HfNbC2 (space group R-3m), +3% biaxial strain in the (11-20) plane, other dimensions held / DFT (LDA) / mean Fermi velocity ⟨vF⟩ 6.085 10⁵ m/s / strain energy 44.40 meV atom⁻¹ / mean in-plane normal stress in the tension-positive convention 19.32 GPa
ZrPb (space group Cmcm) / rev-vdW-DF2 (remark: doubtful) / mean Fermi velocity ⟨vF⟩ 3.119 10⁵ m/s